Calculated properties

InGaZnO₄ in the amorphous phase, O atom (bonded to 1 In, 2 Ga and 1 Zn; 2.60 Å from the defect) at an O vacancy holding one H (charge +1; as H on metal; the missing O was bonded to 1 In, 1 Ga and 1 Zn; nearest metals Zn at 2.0 Å, Ga at 2.0 Å, In at 2.5 Å, Ga at 2.7 Å and Ga at 3.1 Å) | LAK on r²SCAN geometries (remark: such values missed their lab check; a learned potential made the glass) | electric quadrupole coupling constant C_Q of the O-17 nucleus: 3.06 MHz
AlMeCl2 adsorbed on α-quartz SiO2(0001) with 9.7 geminal silanols per nm², coverage 0.70 per nm², intact | HSE06-D3//r²SCAN+rVV10 (remark: the same calculation in r2SCAN+rVV10 missed its lab check; counts from the monomer, though the vapour can be largely dimers) | binding energy to the surface (negative if bound): -1.52 eV
a-HfO₂ functionalized with OH at 6.7 groups/nm², N atom (bonded to 2 C, and to Hf of the surface) of intact adsorbed pyridine, coverage 0.84 per nm² | r²SCAN+rVV10 (remark: one small patch, and a learned potential made the glass) | N–C bond length: 1.34 Å | N–Hf(surf) bond length: 2.52 Å | height h above the top non-H atom of the adsorbate-free slab: -1.4 Å
bare W(110) surface, reaction Hf(OtBu)4 → Hf(OtBu)3* + OtBu* (Hf(OtBu)4 = tetrakis(tert-butoxo)hafnium) at a full inhibitor layer of pyridine (bound by pyridine → C5H4N* + ½ H2; 4.7 per nm²), less one molecule per cell,, 1.48 nm² cell, gas at 10 Pa | transition-state theory on r²SCAN+rVV10 (remark: not checked against measurements; from a constrained structure, not a true saddle; the final products' energy is unknown; the inhibitors move aside, over an unknown barrier; with estimated vibrations) | log10 of the net rate per site in s⁻¹ at 150 °C, for this reaction in the absence of competing ones: -30.2 | log10 of the net rate per site in s⁻¹ at 250 °C, for this reaction in the absence of competing ones: -25.8 | log10 of the net rate per site in s⁻¹ at 350 °C, for this reaction in the absence of competing ones: -22.8
reaction AlH(acac)* → Al(acac)* + H* on Al/Sc-terminated Al3Sc(111), acac: acetylacetonate | optB88-vdW//rev-vdW-DF2 (remark: the same calculation in rev-vdW-DF2 missed its lab check) | barrier height from the adsorbed reactant to the transition state: 0.39 eV
amorphous Si₂N₂O with surface coverages of 1.7 nm⁻² for NH₂, 3.4 nm⁻² for OH and 3.4 nm⁻² for NH, reaction O-H* + PH2(tBu) → O-PH(tBu)* + H2 (PH2(tBu) = (tert-butyl)phosphine), 1.18 nm² cell | r²SCAN+rVV10 (remark: this method missed its lab check on barriers; its edge-sharing tetrahedra may be unusually reactive; one patch of a glass that a learned potential made; the slab has a lower form) | activation energy Ea referenced to the adsorbed state: 2.53 eV | saddle-point energy relative to the isolated reactants: 1.99 eV
Ta₂N (tantalum heminitride) (#162), Mo_Ta center | RPBE on r²SCAN geometries (remark: not checked against measurements) | E_sol(Mo), μ_Mo = E_bulk(Mo), μ_Ta = E_bulk(Ta): 0.95 eV
rutile SnO2 (P42/mnm), Ga on Sn's site next to interstitial H, charge 0, atom: O with 1 Ga at 2.02 Å and 2 Sn at 2.05 to 2.06 Å, 2.0 Å from the defect | r²SCAN | net Bader charge on O in the ground state: -1.29 e | shift in the QTAIM atomic charge of O from its value in the defect-free crystal: 0.00 e
AlN(10-10), with one NH2 on each top Al and one H on each top N, surface N atom (bonded to 2 H and Al, and to Al of the adsorbate; donating an H bond to N; level with the adsorbate-free surface's top heavy atom) beside the adsorbed product of the step N-H* + N-AlMe2* → (N)2AlMe* + CH4 (earlier: AlMe3 monomer binds at N-H and loses Me as CH4), coverage 1.08 per nm² | r²SCAN+rVV10 (remark: the product may have lower forms) | shortest N–H bond length: 1.02 Å | N-H bond length (max): 1.03 Å | N–Al bond length: 1.90 Å | substrate–adsorbate bond distance d(N–Al): 1.91 Å | hydrogen-bond distance from the donated H to the N acceptor: 1.93 Å
gaseous OsO⁺, sextet, cation of: osmium monoxide | ωB97X-D3(BJ) (remark: a ground state's spin is unsure) | Hirshfeld atomic charge of Os: 1.11 e | Hirshfeld atomic charge of O: -0.11 e | Hirshfeld spin density on Os: 4.10 | Hirshfeld spin density on O: 0.90
bare Ru(0001) versus methylated amorphous SiO₂ (a model of SiOCH), with 2.8 Si-CH₃ and 1.4 OH per nm², initial uptake of tricarbonyl(trimethylenemethane)ruthenium after the inhibitor butanal (100 Pa; a full layer wherever it stays), precursor at 10 Pa | transition-state theory on r²SCAN+rVV10 (no better than guessing on published processes) (remark: this method missed its lab check on sticking probabilities; first steps on ideal surfaces, not a film's selectivity; one patch of a glass that a learned potential made; the limits are for a further step that takes 1 s or no time; the slab may have a lower form; this approach missed its lab check on selectivity; uptake on Ru(0001) may be too high; uptake on SiOCH may be too low) | minimum log10 ratio of the uptake rate on Ru(0001) to that on SiOCH at 250 °C: -0.1 | minimum log10 ratio of the uptake rate on Ru(0001) to that on SiOCH at 350 °C: -0.2 | log10(uptake rate on Ru(0001) / uptake rate on SiOCH) at 250 °C, upper limit: 1.3 | log10(uptake rate on Ru(0001) / uptake rate on SiOCH) at 350 °C, upper limit: 3.1
H interstitial in an amorphous In-Ga mixed oxide (In:Ga = 1:1 by moles of metal), 180-atom sample no. 1, Fermi level at the conduction band minimum, against ½H2 | HSE06 (relaxed in HSE06) (remark: a learned potential made the glass; not checked against measurements; includes a lasting rearrangement of the glass) | formation energy at the energetically preferred site for a hydroxyl beside a pair of trapped electrons, net charge -1: 0.24 eV